Computed values

We ran DFT (r2SCAN) on Ge replacing Al (Ge_{Al}) in alpha-alumina (charge +1) and found that its Ge self-force constant along the softest principal axis is 29.5 eV/Å², its on-site IFC of Ge (intermediate axis) is 33.8 eV/Å² and its on-site force constant of Ge along the stiffest direction is 33.8 eV/Å².
When Ge replacing Ga (Ge_{Ga}) in indium gallium zinc oxide [R3m, #160] (ordered model, charge +1) is calculated with hybrid DFT (HSE06), the Ge self-force constant along the softest principal axis is 25.9 eV/Å², the on-site IFC of Ge (intermediate axis) is 33.0 eV/Å² and the on-site force constant of Ge along the stiffest direction is 33.0 eV/Å².
We ran hybrid DFT (HSE06) on Ge on In's site in zinc-blende InAs [F-43m] (charge +1) and found that its isotropic on-site force constant of Ge is 10.3 eV/Å².
We ran DFT (PBEsol) on Ge replacing B (Ge_{B}) in c-boron nitride (charge +1) (remark: from a small supercell, whose images affect the defect strongly) and found that its isotropic on-site force constant of Ge is 46.7 eV/Å².
We ran DFT (PBEsol) on Ge replacing In (Ge_{In}) in indium nitride (charge +1) (remark: the host's gap nearly or wholly closes in this functional) and found that its Ge self-force constant along the softest principal axis is 20.7 eV/Å², its on-site IFC of Ge (intermediate axis) is 21.0 eV/Å² and its on-site force constant of Ge along the stiffest direction is 21.0 eV/Å².
We ran DFT (r2SCAN) on rutile GeO2 [P42/mnm] and found that its Ge self-force constant along the softest principal axis is 23.8 eV/Å², its on-site IFC of Ge (intermediate axis) is 25.5 eV/Å² and its on-site force constant of Ge along the stiffest direction is 39.6 eV/Å².
When Ge replacing In (Ge_{In}) in bixbyite indium oxide (S6-symmetric In site, charge +1) is calculated with DFT (PBEsol), the Ge self-force constant along the softest principal axis is 15.6 eV/Å², the on-site IFC of Ge (intermediate axis) is 20.8 eV/Å² and the on-site force constant of Ge along the stiffest direction is 20.8 eV/Å².
We ran DFT (r2SCAN) on Ge replacing As (Ge_{As}) in aluminum arsenide (charge -1) and found that its isotropic on-site force constant of Ge is 12.0 eV/Å².
We ran hybrid DFT (HSE06) on Ge replacing C (Ge_{C}) in 3C-silicon carbide [F-43m, #216] (charge +2, 2 unpaired electrons) (remark: rough, as its electronic state depends on the k-points) and found that its Ge self-force constant along the softest principal axis is 15.9 eV/Å², its on-site IFC of Ge (intermediate axis) is 15.9 eV/Å² and its on-site force constant of Ge along the stiffest direction is 25.6 eV/Å².
When Ge replacing As (Ge_{As}) in gallium arsenide (charge -1) is calculated with DFT (PBEsol), the isotropic on-site force constant of Ge is 11.8 eV/Å².
When Ge replacing Al (Ge_{Al}) in B3 aluminum phosphide (charge +1) is calculated with hybrid DFT (HSE06), the isotropic on-site force constant of Ge is 13.7 eV/Å².
When Ge on Al's site in wurtzite AlN [P63mc] (charge +1) is calculated with hybrid DFT (HSE06), the Ge self-force constant along the softest principal axis is 28.4 eV/Å², the on-site IFC of Ge (intermediate axis) is 30.6 eV/Å² and the on-site force constant of Ge along the stiffest direction is 30.6 eV/Å².